tetragonal BiU2O2 (I4/mmm) / r2SCAN / E_coh: 6.22 eV per atom / D(EF): 0.68 per eV per atom / band value of the electronic specific heat coefficient: 8.00 mJ/(mol K²) / mass per unit volume: 11.66 g cm⁻³